DFT results

AlB2-type vanadium diboride (space group P6/mmm), (10-10)-oriented single crystal, current direction [-12-10], completely diffuse boundary scattering at the surfaces by r²SCAN + a Boltzmann size-effect model (remark: not checked against measurements; its bulk resistivity comes from a calculation that missed its lab check) => thin-film resistivity at 295 K and 5 nm thickness 15.9 uOhm cm, thin-film resistivity at 295 K and 10 nm thickness 12.4 uOhm cm, thin-film resistivity at 295 K and 20 nm thickness 10.6 uOhm cm